Calculated properties

HSE06 predicts that α-Ti2Be17 (r2SCAN lattice parameters and atomic positions) has a mean Fermi velocity of 6.25 ×10⁵ m/s.

optB88-vdW//r2SCAN+rVV10 predicts that the reaction [C4H9O3P]H* + MoO2Cl2 → [C4H9O3P]MoO2Cl* + HCl at a full inhibitor layer of butylphosphonic acid (bound by BuPO3H2 + OH* → PC4H10O3* + H2O; 3.4 per nm²), less one molecule per cell, on amorphous MoO3 with 4.1 OH/nm² (model of the native oxide on Mo) (cell footprint 1.46 nm²) (remark: not checked against measurements; a structure isn't fully relaxed; from a constrained structure, not a true saddle; one patch of a glass that a learned potential made; the reference layer relaxed to a lower form) has a transition-state energy (relative to the separated reactants) of -0.02 eV and an activation barrier (from the adsorbed state) of 0.78 eV.

r2SCAN-D4//ωB97X-D3(BJ) predicts that the gas-phase dissociative electron attachment e⁻ + SnEt → Sn + C2H5⁻ (remark: not checked against measurements; an atom's spin-orbit lowering may be too small) has a thermochemical threshold energy at 0 K of 2.31 eV.

r2SCAN+rVV10 predicts that Si(110), with one H on each top Si atom, after replacing 0.8 H per nm² by F (1.25 nm² cell) (remark: from a provisional projection) has a mean ICOHP of the intact back bonds to Si before the modification (surface Si bonded to 1 F of the added atoms) of -5.56 eV and a mean ICOHP of the intact back bonds to Si after the modification (surface Si bonded to 1 F of the added atoms) of -5.70 eV.

r2SCAN gives (Ba, Nb)-codoped t-ZrO2 (P42/nmc) with dopants on 3.12% and 6.25% of cation sites, respectively (stress-free, Zr29Nb2BaO64 SQS supercell, one configuration) (remark: the same calculation in r2SCAN+rVV10 missed its lab check; the tetragonal cell is distorted, and is tetragonal only on average; the cell is held, and may deform if free) a mean static permittivity (at fixed strain) of 46.9, a lowest principal static permittivity (at fixed strain) of 20.4, a middle principal static permittivity (at fixed strain) of 57.2 and a highest principal static permittivity (at fixed strain) of 63.1.

binary-encounter-Bethe (BEB) theory on Hartree-Fock orbitals with an ωB97M-V threshold gives gaseous SiMe2(NEtMe) (name: (ethylmethylamido)dimethylsilicon) (remark: not checked against measurements) a total electron-impact ionization cross section at 50 eV of 18.6 Å², a total electron-impact ionization cross section at 70 eV of 19.6 Å², a total electron-impact ionization cross section at 100 eV of 18.9 Å², a total electron-impact ionization cross section at 200 eV of 14.8 Å², a total electron-impact ionization cross section at 500 eV of 8.58 Å² and a total electron-impact ionization cross section at 1000 eV of 5.18 Å².

r2SCAN+rVV10 gives the band of the antisymmetric N-H stretch of weakly hydrogen-bonded NH2 bonded to Al (3 modes per cell) at the reacting site after the step N-H* + HfCl4 → N-HfCl3* + HCl on NH2/H-terminated AlN(10-10) (one NH2 on each surface Al, one H on each surface N) (cell covering 0.9 square nanometres) (remark: the product may have lower forms) a mean length of the stretching bonds of 1.014 Å and a hydrogen-bond length from H to Cl or N of 2.61 Å.

LAK on r2SCAN geometries gives an O atom (bonded to 4 Zn; 2.84 Å from the defect) at an O vacancy holding two H (charge 0; as two H on metals; the missing O was bonded to 1 In and 3 Zn; nearest metals Zn at 1.9 Å, Zn at 2.1 Å, Zn at 2.2 Å, In at 2.3 Å and Zn at 3.0 Å) in amorphous InZnO_x (In/Zn = 1/3) (remark: such values missed their lab check; a learned potential made the glass) a quadrupole coupling C_Q of ¹⁷O of 2.27 MHz.

LAK on r2SCAN geometries predicts that a Zn atom (bonded to 4 O; 3.10 Å from the defect) at interstitial H (charge +1; as a hydroxyl; nearest metals Ga at 2.5 Å, Zn at 2.7 Å, In at 2.9 Å, Ga at 3.0 Å and In at 3.0 Å) in a-InGaZnO4 (low density, 5.24 g/cc) (remark: such values missed their lab check; a learned potential made the glass) has a quadrupole coupling C_Q of ⁶⁷Zn of 26.9 MHz.

HSE06 on r2SCAN+rVV10 geometries gives MoSe2 (bottom)/MoSe2 (middle)/WSe2 (top) in AbA CaC AbA registry (stacking sequence read from the bottom up, capital letters denote anions, lattice-matched by strain) (remark: not checked against measurements) a valence band maximum relative to the vacuum above (at Γ) of -5.435 eV, a share of the valence band maximum on layer 1 from the bottom of 13 %, a share of the valence band maximum on layer 2 from the bottom of 50 %, a share of the valence band maximum on layer 3 from the bottom of 37 %, a conduction band minimum relative to the vacuum above (at K) of -3.826 eV and a share of the conduction band minimum on layer 1 from the bottom of 0.00 %.

HSE06 predicts that t-Hf0.5Zr0.5O2:Ga (P42/nmc) with 6.25% Ga on the cation sublattice and 1.56% charge-compensating V_O on the O sublattice (stress-free, Hf15Zr15Ga2O63 SQS supercell, one configuration) (remark: the same calculation in r2SCAN+rVV10 missed its lab check; the tetragonal cell is distorted, and is tetragonal only on average; linear only in small fields) has a mean static permittivity (at fixed strain) of 42.9, a lowest principal static permittivity (at fixed strain) of 19.3, a middle principal static permittivity (at fixed strain) of 45.9 and a highest principal static permittivity (at fixed strain) of 63.5.

r2SCAN with HSE06 band edges predicts that a substitutional Co impurity at the Si site (Co_Si) in 3C-carborundum (space group F-43m) (remark: this method missed its lab check) has a highest stable charge of 1 e and a lowest stable charge of -1 e.

r2SCAN + a wind-force scattering model gives the vacancy-mediated Si self-diffusion jump in PdSi (palladium monosilicide) (space group Pnma) (jump vector (0.15, -0.5, -0.5) in fractional coordinates, jump length 3.61 Å) (remark: this method missed its lab check; its sign is often wrong in transition metals) an electron-wind coefficient K, the wind's effective charge times the resistivity (negative if pushed along the electron flow) (current along the jump) of -127 μΩ cm, an electron-wind coefficient K, the wind's effective charge times the resistivity (negative if pushed along the electron flow) (current along b) of -272 μΩ cm and an electron-wind coefficient K, the wind's effective charge times the resistivity (negative if pushed along the electron flow) (current along c) of -73 μΩ cm.

r2SCAN predicts that an O atom (bonded to 1 Ga and 2 Zn; 3.33 Å from the defect) at an O vacancy (charge +2; the missing O was bonded to 3 Ga; nearest metals Ga at 1.7 Å, Ga at 1.9 Å, Zn at 3.1 Å, Zn at 3.3 Å and Ga at 3.4 Å) in non-crystalline In–Ga–Zn oxide with [In]:[Ga]:[Zn] = 1:3:2 (remark: such values missed their lab check; a learned potential made the glass; includes a lasting rearrangement of the glass) has a quadrupole coupling C_Q of ¹⁷O of 4.36 MHz and a field-gradient asymmetry η of 0.58.

r2SCAN + a Boltzmann size-effect model predicts that FeB-type hafnium monosilicide (space group Pnma) (monocrystalline with (110) top facet, current flow along [001], zero surface specularity) (remark: not checked against measurements; its bulk resistivity comes from a calculation that missed its lab check) has a thin-film resistivity at 295 K (5 nm thick) of 47.0 μΩ cm, a thin-film resistivity at 295 K (10 nm thick) of 33.4 μΩ cm and a thin-film resistivity at 295 K (20 nm thick) of 25.9 μΩ cm.

PBEsol predicts that an Pd(111) substrate with a pseudomorphic Pt coating (remark: the same calculation in r2SCAN+rVV10 missed its lab check on wetting) has an energy per atom to add monolayer 1 from the unstrained bulk metal (negative if it wets) of -0.03 eV, an energy per atom to add monolayer 2 from the unstrained bulk metal of 0.03 eV, an energy per atom to add monolayer 3 from the unstrained bulk metal of 0.00 eV, a change in surface energy from the first monolayer, against the bulk metal of -0.09 J/m² and an energy per atom to bury the first monolayer under the substrate's top layer of -0.01 eV.

PBEsol on r2SCAN geometries gives the intrinsic I1 fault on the (0001) plane in Zr (zirconium) (space group P6_3/mmc) (ε⊥ = +3% (tension positive), energies as enthalpies at the resulting constant normal stress) (remark: not checked against measurements) a fault energy of 147 mJ/m².

harmonic transition-state theory on optB88-vdW//rev-vdW-DF2 predicts that the surface reaction CH3N(C)CH2_ads → CH3N(C)CH_ads + H_ads on single-crystal Ru(0001) (remark: the same calculation in rev-vdW-DF2 missed its lab check on barriers) has a log10 of the forward rate constant in s⁻¹ (200 °C) of 7.0, a log10 of the forward rate constant in s⁻¹ (300 °C) of 8.1, a log10 of the forward rate constant in s⁻¹ (400 °C) of 8.9 and a log10 of the backward rate constant in s⁻¹ (300 °C, per site at unit coverages) of 7.4.

transition-state theory on r2SCAN+rVV10 predicts that the reaction O-[C2H6ClSi]* + MoO2Cl2 → O-MoOCl2(O[C2H6ClSi])* at a full inhibitor layer of dichlorodimethylsilane (bound by SiMe2Cl2 + H* → SiC2H6Cl* + HCl; 2.8 per nm²), less one molecule per cell, on amorphous SiO2 with 4.1 OH per nm² (1.45 nm² cell, gas at 10 Pa) (remark: not checked against measurements; an unconfirmed saddle; one patch of a glass that a learned potential made; the slab has a lower form; with estimated vibrations) has a log10 of the prefactor of the reaction from the adsorbed state in s⁻¹ (400 °C) of 13.2 and a log10 of the rate constant of the reaction from the adsorbed state in s⁻¹ (400 °C) of -1.5.

RPBE predicts that Ti at the coincidence interface of Mo(110) with TiN(001) (one solute atom per 0.84 nm², matched at 12:10 surface cells, rotated by 26.2°, TiN strained by -1.9% and -4.1%) (remark: the same calculation in r2SCAN missed its lab check; an idealized interface, with no sites tried inside the TiN; the fracture surfaces are metastable) has a Rice-Wang change in the work of separation per solute atom (negative if embrittling) (solute on the Mo fracture surface) of -0.06 eV.

ωB97M-V/SMD//B3LYP-D4 with 12 explicit outer waters predicts that H⁺ dissociation from aqueous [TaF4(OH)2]⁻ to form [TaOF4(OH)]²⁻ (remark: this method missed its lab check; the method's mean absolute error on like measurements is 1.6 log units) has a pKa at 25 °C of 4.8 and a standard Gibbs energy of reaction at 25 °C of 27.2 kJ/mol.

optB88-vdW//rev-vdW-DF2 gives N2H4(a) → NH2NH(a) + H(a) on the Rh(111) surface with a preadsorbed chlorine density of 4.0 atoms/nm² (1.01 nm² of surface per periodic cell) (remark: the same calculation in rev-vdW-DF2 missed its lab check on clean surfaces' barriers; any barrier to entering the layer is left out) an energy of the transition state relative to the gas-phase reactant of -0.54 eV.

LAK ΔSCF on r2SCAN geometries predicts that an In atom (with a share of the trapped electrons; neighbours O at 2.10, 2.17, 2.20, 2.22 and 2.28 Å; nearest metal In at 2.94 Å; 3.91 Å from the defect) at interstitial H (charge -1; as a hydroxyl; nearest metals In at 2.6 Å, Zn at 2.7 Å, In at 2.7 Å, In at 2.7 Å and Zn at 2.8 Å) in amorphous InZnO_x (In/Zn = 2/1) (remark: not checked against measurements; a learned potential made the glass; it may ionize in a larger cell; metals trap two of the electrons, and in HSE06 such forms are almost never as stable as charge +1; without the cell's charged background, about 0.2 eV higher per unit of positive charge) has a core-level In 3d binding-energy shift (relative to its element's mean in the defect-free film) of -0.62 eV.

r2SCAN+rVV10 predicts that a Hf atom (bonded to 4 Cl, and to O of the surface) of intact adsorbed HfCl4 on clean MgO(100) slab (adsorption density 0.71 nm⁻²) (remark: a bond of the surface opens) has a bond length Hf-Cl of 2.42 Å, a bond length Hf-O (to the surface) of 1.92 Å and a height above the adsorbate-free surface's top heavy atom of 2.4 Å.

r2SCAN+rVV10 with PBEsol's Born charges and ε∞ predicts that perovskite SrHfO3 with 2 N for O and 1 O vacancy in 8 formula units (lowest arrangement found, stress-free, space group P1, pseudocubic axes a ≤ b ≤ c, single domain at 0 K and fixed strain) (remark: not checked against measurements) has a permittivity between fields of ±1 MV/cm (along b) of 27.7, a polarization induced by 1 MV/cm (along b) of 2.36 μC/cm² and an energy density stored at 1 MV/cm (along b) of 1.18 J/cm³.

PBEsol on HSE06 geometries predicts that the vacancy–N complex (V_Al–N_O) in alpha-aluminum(III) oxide (charge -1, spin 1/2, about C1 symmetry, nucleus: Al with 5 O at 1.76 to 2.10 Å and 1 N at 2.01 Å, 2.01 Å from the atom with the most spin) has a quadrupole coupling eQVzz/h of ²⁷Al of 5.80 MHz and a net spin on the atom (in its Voronoi cell) of -0.003 electrons.

optB88-vdW//r2SCAN+rVV10 predicts that the reaction Ru(PhEt)(Et-chd) → Ru(PhEt)* + Et-chd (Ru(PhEt)(Et-chd) = (1-ethyl-1,4-cyclohexadiene)(ethylbenzene)ruthenium) at a full inhibitor layer of acetylacetone (enol) (bound by Hacac + NH2* → C5H7O2* + NH3; 3.4 per nm²) on a-Si3N4 with an areal density of 4.3 per nm² for NH2 and 4.3 per nm² for NH (cell footprint 1.16 nm²) (remark: not checked against measurements; from a constrained structure, not a true saddle; its edge-sharing tetrahedra may be unusually reactive; one patch of a glass that a learned potential made; the slab has a lower form) has a transition-state energy (relative to the separated reactants) of 4.50 eV and a shift of the transition-state energy by the inhibitor (inhibited less uninhibited surface, each at its best site) of 3.55 eV.

HSE06 predicts that S_int inside the layer in free-standing Janus WSSe monolayer (2H phase) (remark: the same atoms are lower as another defect; such values missed their lab check) has a transition level above valence band (+2/+1) of -0.42 eV, a transition level below conduction band (+2/+1) of 2.66 eV, a transition level relative to the vacuum level (+2/+1) of -6.23 eV, a transition level above valence band (+1/0) of 0.40 eV, a transition level below conduction band (+1/0) of 1.84 eV and a transition level relative to the vacuum level (+1/0) of -5.42 eV.

HSE06 gives a substitutional B impurity at the Ge site (B_Ge) in quartz-type germanium(IV) oxide (charge +1, spin 1, about C1 symmetry, nucleus: O with 2 Ge at 1.73 to 1.75 Å, 4.74 Å from the atom with the most spin) (remark: a lower, rearranged state exists) a principal ¹⁷O hyperfine value (smallest in size) of 3.57 MHz, a principal ¹⁷O hyperfine value (middle in size) of 3.63 MHz, a principal ¹⁷O hyperfine value (largest in size) of -5.62 MHz and a core-polarization part of the isotropic ¹⁷O hyperfine coupling of 2.50 MHz.

r2SCAN-D4/SMD//B3LYP-D4 predicts that the aqueous cleavage of the Si-N bond of Si(NHSiH3)2(NH2)-NH2 (a cluster model of silicon nitride) by water (helped by H3PO4) (3 further explicit waters, etchant at 1 mol/L, associative path) (remark: this method missed its lab check; ωB97M-V's Si-N barriers are far below those from measured etch rates) has a Gibbs energy barrier at 25 °C (largest rise from the reactants or any minimum reached first, even off the path) of 67.5 kJ/mol and a log10 of the Eyring rate per bond in s⁻¹ (25 °C, 1 mol/L of etchant) of 1.0.

r2SCAN+rVV10 predicts that the band of the in-plane vibration of H bonded to three Mo (mixed with the up-and-down vibration of H bonded to three Mo; the higher in wavenumber of 2 such; one mode per cell) at the reacting site before the step F* + H* → HF (earlier: HF dissociates at a bond to H) on bare Mo(110) surface (cell covering 1.1 square nanometres) (remark: such values missed their lab check in r2SCAN+rVV10) has a harmonic wavenumber of 857 cm-1 and a harmonic wavenumber with D in place of H of 607 cm-1.

PBEsol (partly with r2SCAN force constants) + T-matrix and Boltzmann transport predicts that a substitutional Si impurity at the B site (Si_B) in BN (boron nitride) (space group F-43m) (1×10²⁰ cm⁻³ of defects in the +1 charge state, neglecting phonon-carrier scattering) (remark: the same calculation in r2SCAN missed its lab check on dopants that give free carriers; the defect's scattering is probably a little low) has a mean phonon-defect scattering rate from the force-constant change alone (3 THz) of 0.018 ns⁻¹, a mean phonon-defect scattering rate from the force-constant change alone (4 THz) of 0.059 ns⁻¹, a mean phonon-defect scattering rate from the force-constant change alone (6 THz) of 0.34 ns⁻¹, a mean phonon-defect scattering rate from the force-constant change alone (8 THz) of 1.2 ns⁻¹, a mean phonon-defect scattering rate from the force-constant change alone (12 THz) of 9.3 ns⁻¹ and a mean phonon-defect scattering rate from the force-constant change alone (16 THz) of 39 ns⁻¹.